{"formula": "monoclinic RbTlO", "sg": "C2/m", "xc": "r2SCAN+rVV10", "maximum n⁷p²/(ρv) for Brillouin scattering [10⁻⁹ m² s/kg]": 329.2, "pressure coefficient of the mean refractive index [10⁻³ per GPa]": 21.29, "stress-optical constant C_max [per TPa]": 23.8, "largest longitudinal-mode acousto-optic figure of merit [10⁻¹⁵ s³/kg]": 29.29}
{"formula": "tetragonal Ba₂InO₃Br", "sg": "P4/nmm", "xc": "r2SCAN+rVV10", "maximum n⁷p²/(ρv) for Brillouin scattering [10⁻⁹ m² s/kg]": 56.6, "pressure coefficient of the mean refractive index [10⁻³ per GPa]": 6.33, "stress-optical constant C_max [per TPa]": 7.3, "largest longitudinal-mode acousto-optic figure of merit [10⁻¹⁵ s³/kg]": 12.49}
{"formula": "orthorhombic SrZnSnSe₄", "sg": "Ama2", "xc": "r2SCAN+rVV10", "maximum n⁷p²/(ρv) for Brillouin scattering [10⁻⁹ m² s/kg]": 1640, "pressure coefficient of the mean refractive index [10⁻³ per GPa]": 33.93, "stress-optical constant C_max [per TPa]": 24.79, "largest longitudinal-mode acousto-optic figure of merit [10⁻¹⁵ s³/kg]": 53.89}
{"formula": "orthorhombic K₂SnGeH₆", "sg": "Pmc2₁", "xc": "r2SCAN+rVV10", "maximum n⁷p²/(ρv) for Brillouin scattering [10⁻⁹ m² s/kg]": 1469, "pressure coefficient of the mean refractive index [10⁻³ per GPa]": 67.03, "stress-optical constant C_max [per TPa]": 36.8, "largest longitudinal-mode acousto-optic figure of merit [10⁻¹⁵ s³/kg]": 108.62}
{"formula": "CsGaS2-mC16", "sg": "C2/c", "xc": "r2SCAN+rVV10", "maximum n⁷p²/(ρv) for Brillouin scattering [10⁻⁹ m² s/kg]": 726.9, "pressure coefficient of the mean refractive index [10⁻³ per GPa]": 44.80, "largest longitudinal-mode acousto-optic figure of merit [10⁻¹⁵ s³/kg]": 60.1}
{"formula": "tetragonal SrZnAsF", "sg": "P4/nmm", "xc": "r2SCAN+rVV10", "maximum n⁷p²/(ρv) for Brillouin scattering [10⁻⁹ m² s/kg]": 111, "pressure coefficient of the mean refractive index [10⁻³ per GPa]": -2.80, "stress-optical constant C_max [per TPa]": 29.1, "largest longitudinal-mode acousto-optic figure of merit [10⁻¹⁵ s³/kg]": 20.77}
{"formula": "orthorhombic GaAl₄Sb₅", "sg": "Imm2", "xc": "r2SCAN+rVV10", "maximum n⁷p²/(ρv) for Brillouin scattering [10⁻⁹ m² s/kg]": 428.1, "pressure coefficient of the mean refractive index [10⁻³ per GPa]": -21.43, "stress-optical constant C_max [per TPa]": 30.2, "largest longitudinal-mode acousto-optic figure of merit [10⁻¹⁵ s³/kg]": 53.28}
{"formula": "CsSi4(SeH)3Se7", "sg": "P1", "xc": "r2SCAN+rVV10", "maximum n⁷p²/(ρv) for Brillouin scattering [10⁻⁹ m² s/kg]": 1772.7, "pressure coefficient of the mean refractive index [10⁻³ per GPa]": 113.60, "stress-optical constant C_max [per TPa]": 61.21, "largest longitudinal-mode acousto-optic figure of merit [10⁻¹⁵ s³/kg]": 271.8}
{"formula": "orthorhombic LiSb₃O₄Cl₂", "sg": "Amm2", "xc": "r2SCAN+rVV10", "maximum n⁷p²/(ρv) for Brillouin scattering [10⁻⁹ m² s/kg]": 508.8, "pressure coefficient of the mean refractive index [10⁻³ per GPa]": 13.19, "stress-optical constant C_max [per TPa]": 20.1, "largest longitudinal-mode acousto-optic figure of merit [10⁻¹⁵ s³/kg]": 15}
{"formula": "cubic HgRh₂S₄", "sg": "Fd3̄m", "xc": "r2SCAN meta-GGA", "maximum n⁷p²/(ρv) for Brillouin scattering [10⁻⁹ m² s/kg]": 11.4, "pressure coefficient of the mean refractive index [10⁻³ per GPa]": -12.28, "stress-optical constant C_max [per TPa]": 62.41, "largest longitudinal-mode acousto-optic figure of merit [10⁻¹⁵ s³/kg]": 79.55}
{"formula": "monoclinic Na₄WMo₃O₁₄", "sg": "C2/c", "xc": "r2SCAN+rVV10", "maximum n⁷p²/(ρv) for Brillouin scattering [10⁻⁹ m² s/kg]": 270, "pressure coefficient of the mean refractive index [10⁻³ per GPa]": 11.27, "stress-optical constant C_max [per TPa]": 6.9, "largest longitudinal-mode acousto-optic figure of merit [10⁻¹⁵ s³/kg]": 7.72}
{"formula": "triclinic KAu(IO₃)₄", "sg": "P1", "xc": "r2SCAN+rVV10", "maximum n⁷p²/(ρv) for Brillouin scattering [10⁻⁹ m² s/kg]": 1315.2, "pressure coefficient of the mean refractive index [10⁻³ per GPa]": 51.13, "stress-optical constant C_max [per TPa]": 36.07, "largest longitudinal-mode acousto-optic figure of merit [10⁻¹⁵ s³/kg]": 127.8}
{"formula": "orthorhombic AgMgVO₄", "sg": "Pnma", "xc": "r2SCAN+rVV10", "maximum n⁷p²/(ρv) for Brillouin scattering [10⁻⁹ m² s/kg]": 424.2, "pressure coefficient of the mean refractive index [10⁻³ per GPa]": 6.22, "stress-optical constant C_max [per TPa]": 8.95, "largest longitudinal-mode acousto-optic figure of merit [10⁻¹⁵ s³/kg]": 5.40}
{"formula": "HgV2O6", "sg": "C2/m", "xc": "r2SCAN meta-GGA", "maximum n⁷p²/(ρv) for Brillouin scattering [10⁻⁹ m² s/kg]": 2847.4}